{"formula": "monoclinic YSc2AlN4", "sg": "P2/m, no. 10", "xc": "r2SCAN meta-GGA", "remark": "doubtful: the cell and its end members may not have kept one structure", "energy of mixing from YSc3N4 and YAl3N4 in the Cmmm structure [meV/atom]": 84.56}